Simulation summary

Q: What does TPSS give for MgSnO2 (P21/m, #11) ((001) biaxial strain, ε = -1.5%)?
A: The effective mass of electrons is 0.60 m0.

Q: What does PET-MAD-S 1.6 (machine-learned potential) give for Hf2Si3C4Ge (R3m, #160) (remark: doubtful: it includes the strain energy of another functional's geometry)?
A: The E_f is -0.10 eV/atom.

Task: estimate the Stillinger-Weber (force field) result for Zn2SeTe (R3m, #160).
Answer: elastic constant C44 28.30 GPa, ν (Hill average) 0.316, polycrystalline longitudinal sound velocity 4.722 km/s, S-wave velocity of the polycrystalline material 2.447 km/s and θ_D^el 276.6 K

Task: estimate the PET-OMat-S+D3(BJ) (machine-learned potential) result for RbYOTe (Pmm2) (-0.75% biaxial strain in the (001) plane).
Answer: atomic volume 32.8 Å³/atom

Task: estimate the PBEsol+U result for TiSiO4 (P21/c).
Answer: atomic volume 9.2 Å³/atom

Task: estimate the DFT (PBEsol) result for ZnGeSn2N4 (I-4, #82) ((001) biaxial strain, ε = -2.4%).
Answer: DOS near E_F (about ±0.2 eV) 0.225 states/eV per atom, total energy per atom referenced to zero strain 7.153 meV per atom and mean in-plane stress σ_∥ (positive = tensile) -3.147 GPa

Task: estimate the DFT-LDA result for VTiO4 (Cmmm, #65) ((100) biaxial strain, ε = -1.2%).
Answer: magnetic moment per atom 0.17 μB/atom

Q: What does DFT-LDA give for Al2TeSe (R3m, #160)?
A: The lowest zone-center optical phonon frequency (negative if imaginary) is 55.64 cm^-1.